DFT results

We ran r²SCAN on NbSbO5 [C2/c] and found that its average volume per atom is 12.2 Å³/atom.
We ran r²SCAN on GdGaGe [I41md] and found that its average volume per atom is 21.0 Å³/atom.
When CuBC4N4 (copper(I) tetracyanoborate) [F-43m] is calculated with r²SCAN, the average volume per atom is 31.4 Å³/atom.
When cubic spinel calcium ferrite is calculated with r2SCAN+U, the average volume per atom is 12.2 Å³/atom.